* Cs2RuF2I2Br2 (Fmmm): SevenNet-0 (machine-learned potential) (remark: doubtful: it relaxed to a cell whose proportions differ from the given one's by over 8%) V/N 36 Å^3/atom
* ordered AlP0.5Sb0.5 (Fdd2, No. 43): r2SCAN hole effective mass (harmonic mean over directions) 0.334 m_e
* tetragonal spinel Cu2GeO4, Si substituting for Ge, substituted fraction x = 1/4: r2SCAN substitutional energy -3.3 eV
* ordered Sc0.5Al0.5N (100) (P4/nmm, No. 129), 12.3 Å thick film: HSE06 calculated Eg 1.8 eV
* CsRhSe2 (R3m): r2SCAN conduction-band effective mass 0.41 m_e
* AuBaGeMgSi (C222_1, No. 20): MS2 (remark: doubtful: it includes the strain energy of another functional's geometry) BaMgAuSi2–BaMgAuGe2 mixing energy (I-4m2 endmembers as reference) 6.564 meV/atom
* AsBa2 (Pnma, No. 62), neutral Ba vacancy (10-fold site), 24-atom supercell: mTASK DOS within ~0.4 eV of EF 0.434 states/eV per atom
* Ga2RhRu (P4/mmm, No. 123), neutral Rh antisite on the Ga site, 32-atom supercell: r2SCAN+SOC DOS within ~0.4 eV of EF 0.438 states/eV per atom
* PdSe4Sn (C2/m, No. 12), neutral Sn vacancy, relative to the pure elements, supercell of 36 atoms: LAK (remark: doubtful: it includes the strain energy of another functional's geometry) E_form 2.7 eV
* HfPd (Cmcm, No. 63), Zn substituting for Pd, substituted fraction x = 1/12: BEEF-vdW (remark: doubtful: it includes the strain energy of another functional's geometry) substitutional energy 1.2 eV
* BeHgS2 (R3m), (11-20) surface, 9.3 Å film: r2SCAN EA 4.2 eV
* Mg2HgZnTe4 (P-4m2), Ga substituting for Hg, 1 in 4: HSE06 (remark: doubtful) net μ_spin per cell 0.500 μB, largest atomic spin magnetic moment 0.131 μB